At the r2SCAN level, WCa<sub>2</sub>O<sub>5</sub> (No. 5) (at 300 K) shows a third-order anharmonic force in classically sampled thermal configurations as a percent of the harmonic force of 15, a 100 × τ<sub>4ph</sub>⁻¹/τ<sub>total</sub>⁻¹ for heat-carrying modes of 10 and a percentage of lattice thermal conductivity from wave-like tunnelling of 5.